Relaxed structures from a DFT study of the aqueous cleavage of the Ge-Si bond of GeHF2-SiH3 (a cluster model of SiGe) by HF; 3 further explicit waters

They can include metastable forms and fragments. Learned potentials proposed many of the starting structures.

The products' complex (3 F, 1 Ge, 11 H, 3 O and 1 Si atoms, singlet), relaxed in B3LYP-D4 in a continuum of water:
19
pbc="F F F"
F -1.531 3.187 0.578
Ge -0.292 2.048 -0.098
F 0.955 2.701 0.97
Si -2.245 -1.449 -1.652
F -1.102 0.653 0.649
O 1.231 0.733 -0.623
O 2.614 -0.327 1.37
O 0.14 -1.682 1.788
H -0.455 2.366 -1.57
H -2.774 -2.371 -2.689
H -0.768 -1.378 -1.778
H -2.61 -1.96 -0.31
H 1.047 -1.325 1.725
H 0.94 -0.002 -1.191
H 1.77 0.327 0.123
H 2.865 0.326 2.045
H 3.441 -0.772 1.123
H -2.826 -0.1 -1.857
H -0.401 -0.974 1.397
